DFT results

Pb₂V₂O₅(SeO₃)₂ (P1̄)
functional: r2SCAN shifted to the HSE06 gap
refractive index at 589 nm (at 27° from a): 2.18
refractive index at 589 nm (at 22° from c): 2.30
refractive index at 589 nm (at 36° from b): 2.37